compound  case  functional  remark  result
bare tungsten(110)  reaction Mo(CO)6 → Mo(CO)5* + CO* at a full inhibitor layer of trimethoxy(phenyl)silane (bound by SiPh(OMe)3 → SiC9H13O3* + ½ H2; 1.3 per nm²), less one molecule per cell,, 1.48 nm² surface unit cell, gas-phase pressure of 10 Pa  transition-state theory on r²SCAN+rVV10  not checked against measurements; an upper limit; with estimated vibrations  log10 of the net rate per site in s⁻¹, ignoring competing reactions (150 °C) 4.2; log10 of the net rate per site in s⁻¹, ignoring competing reactions (250 °C) 4.2; log10 of the net rate per site in s⁻¹, ignoring competing reactions (350 °C) 4.1
bare TiN(100) surface  reaction LaCp3 → La(C5H5)2* + C5H5* (LaCp3 = tris(cyclopentadienyl)lanthanum) at a full inhibitor layer of aniline (bound by aniline → C6H6N* + ½ H2; 4.5 per nm²), less one molecule per cell,, 1.78 nm² surface unit cell, gas-phase pressure of 10 Pa  transition-state theory on optB88-vdW//r²SCAN+rVV10  not checked against measurements; from a constrained structure, not a true saddle; its electronic state is in doubt; the final products' energy is unknown; the inhibitors move aside, over an unknown barrier; with estimated vibrations  log10 of the net rate per site in s⁻¹, ignoring competing reactions (150 °C) -50.8; log10 of the net rate per site in s⁻¹, ignoring competing reactions (250 °C) -41.2; log10 of the net rate per site in s⁻¹, ignoring competing reactions (350 °C) -34.7
hydroxylated wurtzite ZnO(0001) (5.6 bridging OH/nm²)  reaction O-[C3H9Si]* + HfCl4 → O-HfCl3* + [C3H9Si]Cl at a full inhibitor layer of (dimethylamino)trimethylsilane (bound by SiMe3(NMe2) + H* → SiC3H9* + C2H7N; 2.8 per nm²), 1.44 nm² surface unit cell, gas-phase pressure of 10 Pa  transition-state theory on ωB97M-V//r²SCAN+rVV10  not checked against measurements; from a constrained structure, not a true saddle; the polar slab has an unscreened field; the top may be a constrained point on the way into the layer; with estimated vibrations  log10 of the net rate per site in s⁻¹, ignoring competing reactions (150 °C) -2.9; log10 of the net rate per site in s⁻¹, ignoring competing reactions (250 °C) -2.4; log10 of the net rate per site in s⁻¹, ignoring competing reactions (350 °C) -2.1
non-crystalline Al2O3 with 7.2 surface OH groups per square nanometer  reaction Mo(CO)6 → Mo(CO)5* + CO at a full inhibitor layer of octylphosphonic acid (bound by OctPO3H2 → OctPO3H2*; 4.5 per nm²), 1.11 nm² surface unit cell, gas-phase pressure of 10 Pa  transition-state theory on ωB97M-V//r²SCAN+rVV10  not checked against measurements; a structure isn't fully relaxed; from a constrained structure, not a true saddle; one patch of a glass that a learned potential made; the final products' energy is unknown; the reference layer relaxed to a lower form; the slab has a lower form; with estimated vibrations  log10 of the net rate per site in s⁻¹, ignoring competing reactions (150 °C) -73.9; log10 of the net rate per site in s⁻¹, ignoring competing reactions (250 °C) -59.9; log10 of the net rate per site in s⁻¹, ignoring competing reactions (350 °C) -50.3
disordered RuO2 layer on Ru(0001), with 3.8 OH per nm² (a model of ruthenium's native oxide)  reaction AlMe3 → AlMe2* + Me* (AlMe3 = trimethylaluminium), 1.57 nm² cell, gas at 10 Pa  transition-state theory on r²SCAN+rVV10  this method missed its lab check on sticking probabilities; a lower, reacted state exists; includes a change of the surface's moments; includes a rearrangement of the surface; no saddle was found; one patch of a glass that a learned potential made; the product can fall back, so it assumes a further step that takes 1 s  log10 of the net rate per site in s⁻¹, ignoring competing reactions (150 °C) 4.5; log10 of the net rate per site in s⁻¹, ignoring competing reactions (250 °C) 4.4; log10 of the net rate per site in s⁻¹, ignoring competing reactions (350 °C) 4.0; log10 of the net rate per site in s⁻¹, ignoring competing reactions (450 °C) 1.6
non-crystalline SiO2 with 4.1 surface OH groups per square nanometer  reaction Si(OH)(OtBu)3 → C12H27O4Si* + H* (by O-H scission; Si(OH)(OtBu)3 = tris(tert-butoxy)(hydroxy)silane) at a full inhibitor layer of (dimethylamino)trimethylsilane (bound by SiMe3(NMe2) + H* → SiC3H9* + C2H7N; 2.8 per nm²), less one molecule per cell,, 1.45 nm² surface unit cell, gas-phase pressure of 10 Pa  transition-state theory on HSE06-D3(BJ)//r²SCAN+rVV10  not checked against measurements; one patch of a glass that a learned potential made; the slab has a lower form; with estimated vibrations  log10 of the net rate per site in s⁻¹, ignoring competing reactions (150 °C) -13.5; log10 of the net rate per site in s⁻¹, ignoring competing reactions (250 °C) -11.6; log10 of the net rate per site in s⁻¹, ignoring competing reactions (350 °C) -10.5
bare ruthenium(0001)  reaction [C5H14NSi]* + CoCp2 → C5H5* + [C5H14NSi]Co(C5H5)* (CoCp2 = bis(cyclopentadienyl)cobalt) at a full inhibitor layer of (dimethylamino)trimethylsilane (bound by SiMe3(NMe2) → SiC5H14N* + ½ H2; 1.9 per nm²), 1.57 nm² surface unit cell, gas-phase pressure of 10 Pa  transition-state theory on rev-vdW-DF2//r²SCAN+rVV10  not checked against measurements; from a constrained structure, not a true saddle; its electronic state is in doubt; the final products' energy is unknown; with estimated vibrations  log10 of the net rate per site in s⁻¹, ignoring competing reactions (150 °C) -43.7; log10 of the net rate per site in s⁻¹, ignoring competing reactions (250 °C) -35.6; log10 of the net rate per site in s⁻¹, ignoring competing reactions (350 °C) -29.9
non-crystalline HfO2 with 6.7 surface OH groups per square nanometer  reaction O-H* + ZrCp(NMe2)3 → O-Zr(C5H5)(NMe2)2* + HNMe2 (ZrCp(NMe2)3 = (cyclopentadienyl)tris(dimethylamido)zirconium) at a full inhibitor layer of butanethiol (bound by BuSH + OH* → C4H9S* + H2O; 3.3 per nm²), 1.19 nm² surface unit cell, gas-phase pressure of 10 Pa  transition-state theory on optB88-vdW//r²SCAN+rVV10  not checked against measurements; a surface atom is drawn up, over an unknown barrier; from a constrained structure, not a true saddle; one patch of a glass that a learned potential made; with estimated vibrations  log10 of the net rate per site in s⁻¹, ignoring competing reactions (150 °C) -12.7; log10 of the net rate per site in s⁻¹, ignoring competing reactions (250 °C) -11.3; log10 of the net rate per site in s⁻¹, ignoring competing reactions (350 °C) -10.3
H/4H-SiC(0001) (one H on every first-layer Si)  reaction Ru(tmm)(CO)3 → Ru(tmm)(CO)2* + CO (Ru(tmm)(CO)3 = tricarbonyl(trimethylenemethane)ruthenium), 0.98 nm² surface unit cell, gas-phase pressure of 10 Pa  transition-state theory on optB88-vdW//r²SCAN+rVV10  r2SCAN+rVV10 missed its lab check on sticking probabilities; on the hexagonally stacked one of this polytype's two terraces  log10 of the net rate per site in s⁻¹, ignoring competing reactions (150 °C) -15.4; log10 of the net rate per site in s⁻¹, ignoring competing reactions (250 °C) -12.2; log10 of the net rate per site in s⁻¹, ignoring competing reactions (350 °C) -10.0; log10 of the net rate per site in s⁻¹, ignoring competing reactions (450 °C) -8.4
model native oxide of W: a-WO3, 4.1 OH nm⁻²  reaction O-[C6H11]* + MoO2Cl2 → O-MoOCl2(O[C6H11])* at a full inhibitor layer of 3-hexyne (bound by hexyne + H* → C6H11*; 2.7 per nm²), 1.46 nm² surface unit cell, gas-phase pressure of 10 Pa  transition-state theory on optB88-vdW//r²SCAN+rVV10  not checked against measurements; a surface atom is drawn up, over an unknown barrier; from a constrained structure, not a true saddle; its electronic state is in doubt; one patch of a glass that a learned potential made; the product can fall back, so it assumes a further step that takes 1 s; with estimated vibrations  log10 of the net rate per site in s⁻¹, ignoring competing reactions (250 °C) -21.7; log10 of the net rate per site in s⁻¹, ignoring competing reactions (400 °C) -18.4; log10 of the net rate per site in s⁻¹, ignoring competing reactions (550 °C) -17.5
OH-terminated wz-CoO(0001), 5.7 bridge-bonded OH per nm², a model for cobalt's native oxide  reaction Ru(tmm)(CO)3 → C7H5O3Ru* + H* (by C-H scission, and then H2O leaves to the gas; Ru(tmm)(CO)3 = tricarbonyl(trimethylenemethane)ruthenium) at a full inhibitor layer of (dimethylamino)trimethylsilane (bound by SiMe3(NMe2) + H* → SiC3H9* + C2H7N; 2.8 per nm²), 1.40 nm² surface unit cell, gas-phase pressure of 10 Pa  transition-state theory on r²SCAN+rVV10  not checked against measurements; an unconfirmed saddle; with estimated vibrations  log10 of the net rate per site in s⁻¹, ignoring competing reactions (150 °C) -37.9; log10 of the net rate per site in s⁻¹, ignoring competing reactions (250 °C) -30.1; log10 of the net rate per site in s⁻¹, ignoring competing reactions (350 °C) -24.8
Si-OH/Ge-H-terminated Si0.5Ge0.5(100), every dimer having OH on its Si and H on its Ge, on alternate sides of the row  reaction O-H* + Hf(NMe2)4 → O-Hf(NMe2)3* + HNMe2 (Hf(NMe2)4 = tetrakis(dimethylamido)hafnium), 1.22 nm² surface unit cell, gas-phase pressure of 10 Pa  transition-state theory on r²SCAN+rVV10  this method missed its lab check on sticking probabilities; an upper limit; no saddle was found; one random arrangement of the alloy  log10 of the net rate per site in s⁻¹, ignoring competing reactions (150 °C) 4.1; log10 of the net rate per site in s⁻¹, ignoring competing reactions (250 °C) 4.1; log10 of the net rate per site in s⁻¹, ignoring competing reactions (350 °C) 4.0; log10 of the net rate per site in s⁻¹, ignoring competing reactions (450 °C) 4.0
Si(100)-(2×1), with one NH2 and one H on each dimer, and every NH2 on the same side of the row  reaction N-H* + MoO2Cl2 → N-MoO2Cl* + HCl, 1.18 nm² cell, gas at 10 Pa  transition-state theory on rev-vdW-DF2//r²SCAN+rVV10  this method missed its lab check on sticking probabilities; the adsorbed by-product has given its proton to another atom  log10 of the net rate per site in s⁻¹, ignoring competing reactions (150 °C) 3.1; log10 of the net rate per site in s⁻¹, ignoring competing reactions (250 °C) 2.8; log10 of the net rate per site in s⁻¹, ignoring competing reactions (350 °C) 2.5; log10 of the net rate per site in s⁻¹, ignoring competing reactions (450 °C) 2.0
OH-terminated hexagonal La2O3(0001) at a coverage of 10.0 OH nm⁻²  reaction HfCl4 → HfCl3* + Cl* at a full inhibitor layer of aniline (bound by aniline + OH* → C6H6N* + H2O; 3.3 per nm²), less one molecule per cell,, 1.20 nm² surface unit cell, gas-phase pressure of 10 Pa  transition-state theory on r²SCAN+rVV10  not checked against measurements; from a constrained structure, not a true saddle; other bonds change too; the inhibitors move aside, over an unknown barrier; the slab has a lower form; the surface has many forms, and lower ones may exist; with estimated vibrations  log10 of the net rate per site in s⁻¹, ignoring competing reactions (150 °C) 4.2; log10 of the net rate per site in s⁻¹, ignoring competing reactions (250 °C) 4.1; log10 of the net rate per site in s⁻¹, ignoring competing reactions (350 °C) 3.7
monoclinic ZrO2(-111), hydroxylated (4.5 bridging OH per nm²)  reaction Zr(NMe2)4 → Zr(NMe2)3* + NMe2* (Zr(NMe2)4 = tetrakis(dimethylamido)zirconium) at a full inhibitor layer of butanethiol (bound by BuSH + OH* → C4H9S* + H2O; 3.0 per nm²), less one molecule per cell,, 1.33 nm² surface unit cell, gas-phase pressure of 10 Pa  transition-state theory on ωB97M-V//r²SCAN+rVV10  not checked against measurements; a lower path may exist; from a constrained structure, not a true saddle; in the adsorbed product the ligand only bridges to the surface; the product can fall back, so it assumes a further step that takes 1 s; the rate leaves out the wait in a deeper state, so may be far too fast; the top may be a constrained point on the way into the layer; the top of the way in, as none of the reaction's own was located; with estimated vibrations  log10 of the net rate per site in s⁻¹, ignoring competing reactions (150 °C) 2.8; log10 of the net rate per site in s⁻¹, ignoring competing reactions (250 °C) 0.7; log10 of the net rate per site in s⁻¹, ignoring competing reactions (350 °C) -2.5
bare copper(111)  reaction Ru(PhEt)(Et-chd) → Ru(PhEt)* + Et-chd* (Ru(PhEt)(Et-chd) = (1-ethyl-1,4-cyclohexadiene)(ethylbenzene)ruthenium) at a full inhibitor layer of pyridine (bound by pyridine → C5H4N* + ½ H2; 4.7 per nm²), 1.48 nm² surface unit cell, gas-phase pressure of 10 Pa  transition-state theory on rev-vdW-DF2//r²SCAN+rVV10  not checked against measurements; a surface atom is drawn up, over an unknown barrier; from a constrained structure, not a true saddle; its electronic state is in doubt; the final products' energy is unknown; with estimated vibrations  log10 of the net rate per site in s⁻¹, ignoring competing reactions (150 °C) -39.0; log10 of the net rate per site in s⁻¹, ignoring competing reactions (250 °C) -31.4; log10 of the net rate per site in s⁻¹, ignoring competing reactions (350 °C) -26.3
bare molybdenum(110)  reaction MoF6 → MoF5* + F* at a full inhibitor layer of acetylacetone (enol) (bound by Hacac → C5H7O2* + ½ H2; 3.3 per nm²), 1.54 nm² surface unit cell, gas-phase pressure of 10 Pa  transition-state theory on optB88-vdW//r²SCAN+rVV10  not checked against measurements; a product has no bond to the surface, and might desorb; each molecule is taken to wait as the bound ion; the adsorbed precursor is ionized, so this holds only at about one per cell; the product can fall back, so it assumes a further step that takes 1 s; with estimated vibrations  log10 of the net rate per site in s⁻¹, ignoring competing reactions (250 °C) -5.2; log10 of the net rate per site in s⁻¹, ignoring competing reactions (400 °C) -2.8; log10 of the net rate per site in s⁻¹, ignoring competing reactions (550 °C) -4.3
β-Si3N4(0001) with 6.0 OH and 6.0 NH per nm², carrying the product of Mo(cht)(CO)3 → Mo(cht)(CO)2* + CO  reaction Mo(cht)(CO)2* + H2 → Mo(cht)(CO)2(H2) (which leaves the surface), 1.50 nm² surface unit cell, gas-phase pressure of 10 Pa  transition-state theory on rev-vdW-DF2//r²SCAN+rVV10  not checked against measurements; the precursor's own reaction is doubtful; the slab has a lower form  log10 of the net rate per site in s⁻¹, ignoring competing reactions (150 °C) -4.0; log10 of the net rate per site in s⁻¹, ignoring competing reactions (250 °C) -2.6; log10 of the net rate per site in s⁻¹, ignoring competing reactions (350 °C) -1.5; log10 of the net rate per site in s⁻¹, ignoring competing reactions (450 °C) -0.8
amorphous TiO2 surface of 4.1 OH/nm² carrying the O-MoOCl3* product of the MoOCl4 step O-H* + MoOCl4 → O-MoOCl3* + HCl  reaction MoOCl3* + H2 → MoHOCl2* + HCl, 1.46 nm² surface unit cell, gas-phase pressure of 10 Pa  transition-state theory on r²SCAN+rVV10  not checked against measurements; an unconfirmed saddle; one patch of a glass that a learned potential made; with estimated vibrations  log10 of the net rate per site in s⁻¹, ignoring competing reactions (150 °C) -6.7; log10 of the net rate per site in s⁻¹, ignoring competing reactions (250 °C) -4.3; log10 of the net rate per site in s⁻¹, ignoring competing reactions (350 °C) -2.8; log10 of the net rate per site in s⁻¹, ignoring competing reactions (450 °C) -1.7
bare rhodium(111)  reaction Ru(EtCp)2 → Ru(EtCp)* + EtCp* (Ru(EtCp)2 = bis(ethylcyclopentadienyl)ruthenium) at a full inhibitor layer of butanethiol (bound by BuSH → C4H9S* + ½ H2; 7.0 per nm²), less one molecule per cell,, 0.99 nm² surface unit cell, gas-phase pressure of 10 Pa  transition-state theory on r²SCAN+rVV10  not checked against measurements; a surface atom is drawn up, over an unknown barrier; from a constrained structure, not a true saddle; r2SCAN+rVV10's magnetism here may be an artefact; the final products' energy is unknown; the reference layer relaxed to a lower form; with estimated vibrations  log10 of the net rate per site in s⁻¹, ignoring competing reactions (150 °C) -60.6; log10 of the net rate per site in s⁻¹, ignoring competing reactions (250 °C) -49.3; log10 of the net rate per site in s⁻¹, ignoring competing reactions (350 °C) -41.6
Cu2O(100) with 5.6 bridging OH per nm² (a model of copper's native oxide), carrying the product of Mo(cht)(CO)3 → Mo(cht)(CO)2* + CO  reaction Mo(cht)(CO)2* + H2 → Mo(cht)(CO)(H2)* + CO, 1.43 nm² surface unit cell, gas-phase pressure of 10 Pa  transition-state theory on optB88-vdW//r²SCAN+rVV10  not checked against measurements; an unconfirmed saddle; the adsorbed and transition states count from slightly different forms of the surface; with estimated vibrations  log10 of the net rate per site in s⁻¹, ignoring competing reactions (150 °C) -12.2; log10 of the net rate per site in s⁻¹, ignoring competing reactions (250 °C) -8.9; log10 of the net rate per site in s⁻¹, ignoring competing reactions (350 °C) -6.8; log10 of the net rate per site in s⁻¹, ignoring competing reactions (450 °C) -5.2